| Crystal | Space group | Method | Long-wavelength index of refraction | Electronic contribution to the dielectric constant | Index of refraction at 589 nm | Abbe number V_d | Direct absorption onset at α = 1 μm⁻¹ [eV] | Theoretical absorption edge offset above E_g [eV] |
|---|---|---|---|---|---|---|---|---|
| K3SeF | Pm-3m | r²SCAN+rVV10 shifted to the HSE06 gap | 1.81 | 3.29 | 1.88 | 15 | 3.41 | 0.02 |